DFT results

[r²SCAN molecular dynamics] Al₂O₃, PKA on the Al sublattice, structure: corundum, PKA coordination: 6 O, cell: 190 atoms, temperature: 0 K, recoil angle to [101̄0]: ~3°, angle from head-on to a bonded neighbor: 37°, impact parameter: 0.6 Å (Al atom 2.7 Å ahead), recoil energy: 88.7 eV, one trajectory: PKA displacement at t = 3.13 fs = 0.78 Å, PKA displacement at t = 4.98 fs = 1.20 Å, PKA displacement at t = 7.53 fs = 1.70 Å, PKA displacement at t = 10.54 fs = 2.14 Å, PKA displacement at t = 16.41 fs = 2.56 Å, PKA displacement at t = 24.19 fs = 2.67 Å
[r²SCAN+rVV10] CH₃ on α-quartz SiO₂(0001) with 9.7 geminal silanols per nm², coverage 0.70 × 10¹⁴ cm⁻², molecular state: net charge of the adsorbed species by Bader partitioning = 0.01 e, adsorption-induced vacuum level shift = -0.02 eV, absolute net spin population of the adsorbate from Hirshfeld analysis = 0.94 μB
[r2SCAN] amorphous InGaZnO4 (cooled at 270 K/ps), O atom (bonded to 2 In, 1 Ga and 1 Zn; 3.52 Å from the defect) at interstitial H (charge -1; as H on metal; nearest metals In at 1.8 Å, Zn at 2.1 Å, In at 2.8 Å, Ga at 3.1 Å and Zn at 3.3 Å) (remark: not checked against measurements; a learned potential made the glass; usually not the lowest form at this charge; includes a lasting rearrangement of the glass; without the cell's charged background, about 0.2 eV higher per unit of positive charge; with the core hole its sign may differ): initial-state ΔBE(O 1s) vs. the O mean in the defect-free film = 0.18 eV, O 1s BE shift (initial state only, same atom, defective minus pristine) = -0.02 eV
[B3LYP-D4/C-PCM with no outer waters] [Co(C₃H₂O₄)₂(H₂O)₂]²⁻(aq), octahedral, quartet, ligand bound by 4 carboxyl O; ligand, in any protonation state: malonate: max. harmonic vib. freq. = 3833 cm-1
[ωB97M-V//ωB97X-D3(BJ)] gas-phase dissociative electron attachment e⁻ + Ir(EtCp)(CO)2 → Ir(CO)2 + EtCp⁻ (remark: not checked against measurements): 0 K thermochemical threshold energy = 2.38 eV
[r²SCAN+rVV10] one Cu atom on substrate-free monolayer 1H-WSe₂ with a W-centred vacancy including three of its first-shell Se atoms (cut from the top face), at its adsorption site for approach from above (remark: this method missed its lab check): signed height from the midplane of the layer, positive above = -0.13 Å
[r²SCAN+rVV10] stepped silicon (001)-(2×1) surface, nonrebonded SB edge structure, all other surface sites capped by H, reaction Cl* + H* → HCl(g) (recombinative desorption) at two neighbouring atoms of a step's edge (Ge-Cl and Ge-H), lateral cell area of 4.73 nm² (remark: this method missed its lab check on barriers; a spin crossing wasn't calculated; a state with two lone dangling bonds may have a lower, spin-polarized form; the saddle may be that of another motion): reaction barrier = 2.25 eV, Ea,rev (from adsorbed products) = 0.09 eV
[r2SCAN] amorphous In2O3, O atom (bonded to 4 In; 1.93 Å from the defect) at interstitial H (charge +1; as a hydroxyl; nearest metals In at 2.5 Å, In at 2.5 Å, In at 2.6 Å, In at 2.7 Å and In at 2.8 Å) (remark: not checked against measurements; a learned potential made the glass; without the cell's charged background, about 0.2 eV higher per unit of positive charge; with the core hole its sign may differ): initial-state ΔBE(O 1s) vs. the O mean in the defect-free film = 0.33 eV, O 1s BE shift (initial state only, same atom, defective minus pristine) = 0.14 eV
[r2SCAN] TiSi (Pnma), free-standing 0.75 nm thick (001) film, 12 atomic layers, both faces Si/Ti-terminated and cut 1.13 Å above the next Si/Ti layer (remark: not checked against measurements): excess energy with respect to bulk at 0 K = 0.487 eV per atom, excess energy normalized by the nominal surface area at 0 K = 1.98 J m⁻²
[LDA] vacancy-compensated Nd-doped Pca2₁ HfO₂, Nd on 6.25% of cation sites and vacancies on 1.56% of O sites, cell and ions relaxed to zero stress, single Hf₃₀Nd₂O₆₃ SQS cell, single-domain state, 1 along the long axis, 3 along P measured from the fluorite phase (remark: not checked against measurements): piezoelectric charge constant d33 = -3.1 pm/V, piezoelectric charge constant d31 = -1.1 pm/V, piezoelectric charge constant d32 = -2.2 pm/V, piezoelectric charge constant d15 = -1.7 pm/V, piezoelectric charge constant d24 = 7.5 pm/V, substrate-clamped piezoelectric response d33,f along c = -4.22 pm/V
[r²SCAN+rVV10] head-to-tail 90° domain wall on the (101) plane in Pca21 Hf₀.₅Zr₀.₅O₂, a twin that exchanges a and c, by the operation (c,-b,a), cations ordered in planes that alternate along b: mean bond length dav of Hf away from the domain wall = 2.144 Å, mean bond length dav of Zr away from the domain wall = 2.160 Å, mean bond length of Zr at the wall = 2.173 Å, mean bond length of Hf at the wall = 2.134 Å, average Zr bond length in the activated state for wall propagation = 2.171 Å, average Hf bond length in the activated state for wall propagation = 2.187 Å
[HSE06 ΔSCF on r²SCAN+rVV10 geometries] bare monoclinic HfO2(-111), S atom (in C2H5S; bonded to C, and to Hf of the surface; accepting an H bond from O) of reacted EtSH (split into C2H5S (on Hf) and H (on O)), coverage 0.76 per nm² (remark: its lab check passed, but had no case like this; other products may be lower): S 2p3/2 XPS peak position on a binding-energy scale zeroed at the adsorbate-free surface's vacuum level and calibrated with one measured line = 166.50 eV